Calculated properties

Calculations on Sc6Rh2Sn (space group Immm) with DFT-r2SCAN yield a volumetric mass density of 5.14 g/cm^3, an energy above the convex hull of competing phases of 27 meV/atom, a crystal binding energy relative to isolated atoms of 4.93 eV per atom and a total DOS at the Fermi energy of 0.70 per eV per atom.

With r²SCAN+U, we obtain for BaTb2NiO5 (space group Immm, No. 71) a volumetric mass density of 7.93 g/cm^3 and an energy above the convex hull of competing phases of 3 meV/atom.

Calculations on rock-salt HfN with revTPSS yield a volumetric mass density of 13.83 g/cm^3 and a total DOS at the Fermi energy of 0.30 per eV per atom. Measurements on it find a density of 13.9 g/cm³ (cubic).

Calculations on CuF (space group Fm-3m, No. 225) with DFT-r2SCAN yield a volumetric mass density of 6.04 g/cm^3, a crystal binding energy relative to isolated atoms of 3.34 eV per atom and a total DOS at the Fermi energy of 0.616 per eV per atom.

With r²SCAN+rVV10, we obtain for ordered Mg0.2Cd0.8Te (space group P3m1, No. 156) a volumetric mass density of 5.37 g/cm^3, an energy above the convex hull of competing phases of 3 meV/atom and a crystal binding energy relative to isolated atoms of 2.58 eV per atom.

Calculations on Bi3RuO7 (space group C222_1, No. 20) with r²SCAN+rVV10 yield a volumetric mass density of 9.01 g/cm^3, an energy above the convex hull of competing phases of 14 meV/atom and a crystal binding energy relative to isolated atoms of 4.41 eV per atom.

Calculations on Ge7Sb2Te10 (space group R3m, No. 160) (NM calculation) with r²SCAN+rVV10 yield a volumetric mass density of 6.19 g/cm^3, a crystal binding energy relative to isolated atoms of 3.14 eV per atom and a total DOS at the Fermi energy of 0.148 per eV per atom. When Ge7Sb2Te10 (trigonal) is measured, the density is 6.314 g/cm³ (calculated from X-ray cell).

With r²SCAN+rVV10, we obtain for β-Mg3As2 a volumetric mass density of 3.52 g/cm^3, an energy above the convex hull of competing phases of 20 meV/atom and a crystal binding energy relative to isolated atoms of 3.07 eV per atom. Measurements on Mg3As2 (phase not stated) find a density of 3.15 g/cm³ (298 K).

Calculations on Hf2CuGe2 (space group C2/m, No. 12) with DFT-r2SCAN yield a volumetric mass density of 11.25 g/cm^3, an energy above the convex hull of competing phases of 21 meV/atom, a crystal binding energy relative to isolated atoms of 5.46 eV per atom and a total DOS at the Fermi energy of 0.37 per eV per atom.

With DFT-r2SCAN, we obtain for RbK3(TeO3)2 (space group P-3) a volumetric mass density of 3.63 g/cm^3, an energy above the convex hull of competing phases of 5 meV/atom and a crystal binding energy relative to isolated atoms of 3.70 eV per atom.

With DFT-r2SCAN, we obtain for BeCdSn2P4 (space group I-4, No. 82) a volumetric mass density of 4.44 g/cm^3, an energy above the convex hull of competing phases of 28 meV/atom and a crystal binding energy relative to isolated atoms of 3.33 eV per atom.

With r²SCAN+U+rVV10, we obtain for Mn3Ga2O8 (space group C2/m) a volumetric mass density of 5.15 g/cm^3 and an energy above the convex hull of competing phases of 20 meV/atom.

Calculations on Co2Si (space group Pnma, No. 62) with DFT-r2SCAN yield a volumetric mass density of 7.75 g/cm^3, an energy above the convex hull of competing phases of 5 meV/atom, a crystal binding energy relative to isolated atoms of 5.00 eV per atom and a total DOS at the Fermi energy of 0.47 per eV per atom. In experiments on it, the density is 7.42 g/cm³ (α (orthorhombic)).

Calculations on LiMgSb (space group F-43m, No. 216) with DFT-r2SCAN yield a volumetric mass density of 3.99 g/cm^3, an energy above the convex hull of competing phases of 255 meV/atom, a crystal binding energy relative to isolated atoms of 2.39 eV per atom and a total DOS at the Fermi energy of 0.17 per eV per atom.

With r²SCAN+U, we obtain for La11V4O26 (space group P-1) a volumetric mass density of 5.43 g/cm^3, an energy above the convex hull of competing phases of -3 meV/atom and a total DOS at the Fermi energy of 0.22 per eV per atom.

Calculations on La7InAl7TiO24 (space group P1, No. 1) with r²SCANh yield a volumetric mass density of 6.35 g/cm^3 and an energy above the convex hull of competing phases of 97 meV/atom.

With DFT-r2SCAN, we obtain for Bi2TiO5 (space group Cmc2_1, No. 36) a volumetric mass density of 7.30 g/cm^3, an energy above the convex hull of competing phases of 14 meV/atom and a crystal binding energy relative to isolated atoms of 5.00 eV per atom.

Calculations on La2CoC (space group Immm, No. 71) with r²SCAN+rVV10 yield a volumetric mass density of 5.96 g/cm^3, an energy above the convex hull of competing phases of 17 meV/atom, a crystal binding energy relative to isolated atoms of 5.46 eV per atom and a total DOS at the Fermi energy of 0.77 per eV per atom.

With DFT-r2SCAN, we obtain for Er2OsAl4Si2 (space group I4/mmm, No. 139) a volumetric mass density of 6.83 g/cm^3, an energy above the convex hull of competing phases of 20 meV/atom and a total DOS at the Fermi energy of 0.38 per eV per atom.

With r²SCAN+rVV10, we obtain for Ag3SbSe2S2 (space group C2) a volumetric mass density of 5.69 g/cm^3, an energy above the convex hull of competing phases of 44 meV/atom and a crystal binding energy relative to isolated atoms of 3.11 eV per atom.

Calculations on ZnInGeAs3 (space group C222_1, No. 20) with DFT-r2SCAN yield a volumetric mass density of 5.41 g/cm^3, an energy above the convex hull of competing phases of 26 meV/atom and a crystal binding energy relative to isolated atoms of 2.98 eV per atom.

With DFT-r2SCAN, we obtain for Pd5Sn3 (space group Cmmm, No. 65) a volumetric mass density of 10.77 g/cm^3, an energy above the convex hull of competing phases of 65 meV/atom, a crystal binding energy relative to isolated atoms of 4.24 eV per atom and a total DOS at the Fermi energy of 0.36 per eV per atom.

With r²SCAN+rVV10, we obtain for PbTb2Te4 (space group P2/m, No. 10) a volumetric mass density of 6.95 g/cm^3 and an energy above the convex hull of competing phases of 35 meV/atom.

With DFT-r2SCAN, we obtain for Ba2AgZn3 (space group Cm) a volumetric mass density of 6.08 g/cm^3, an energy above the convex hull of competing phases of 41 meV/atom, a crystal binding energy relative to isolated atoms of 2.10 eV per atom and a total DOS at the Fermi energy of 0.76 per eV per atom.